DFT results

| Crystal | System | Theory | Remark | Result |
|---|---|---|---|---|
| clean (10-10) face of InN | neutral Y atom on In's site, 1.61 nm² supercell | r2SCAN+rVV10 | this method missed its lab check | segregation energy from the sixth atomic layer to the top atomic layer, negative if favourable -0.36 eV; ΔE_seg from layer 6 to layer 2, negative when the atom prefers layer 2 -0.10 eV; segregation energy from the 6th to the 3rd atomic layer, negative if favorable 0.03 eV; segregation energy from the sixth to the fourth atomic layer, negative if favourable 0.01 eV |
| clean (110) face of InSb | neutral P atom on Sb's site, 1.80 nm² supercell | HSE06-D3(BJ)//r2SCAN+rVV10 | r2SCAN+rVV10 missed its lab check | segregation energy from the sixth atomic layer to the top atomic layer, negative if favourable 0.14 eV; ΔE_seg from layer 6 to layer 2, negative when the atom prefers layer 2 -0.08 eV; segregation energy from the 6th to the 3rd atomic layer, negative if favorable 0.06 eV; segregation energy from the sixth to the fourth atomic layer, negative if favourable -0.01 eV |
| clean (110) face of GaSb | neutral B atom on Ga's site, 1.58 nm² supercell | rev-vdW-DF2//r2SCAN+rVV10 | r2SCAN+rVV10 missed its lab check | segregation energy from the sixth atomic layer to the top atomic layer, negative if favourable 0.11 eV; ΔE_seg from layer 6 to layer 2, negative when the atom prefers layer 2 -0.04 eV; segregation energy from the 6th to the 3rd atomic layer, negative if favorable -0.08 eV; segregation energy from the sixth to the fourth atomic layer, negative if favourable -0.01 eV |
| clean (10-10) face of AlN | neutral Y atom on Al's site, 1.23 nm² supercell | HSE06-D3(BJ)//r2SCAN+rVV10 | r2SCAN+rVV10 missed its lab check | segregation energy from the sixth atomic layer to the top atomic layer, negative if favourable -2.23 eV; ΔE_seg from layer 6 to layer 2, negative when the atom prefers layer 2 -0.33 eV; segregation energy from the sixth to the fourth atomic layer, negative if favourable -0.09 eV |